According to HSE06 on r²SCAN geometries, a Zn atom (bonded to 4 O; 1.94 Å from the defect) at an O vacancy (charge +2; the missing O was bonded to 2 Ga and 1 Zn; nearest metals Ga at 1.6 Å, Zn at 1.9 Å, Zn at 2.5 Å, Ga at 2.8 Å and Zn at 3.1 Å) in a-InGaZnO4 (remark: such values missed their lab check; a learned potential made the glass; includes a lasting rearrangement of the glass) has a zinc-67 quadrupolar coupling C_Q of -20.8 MHz.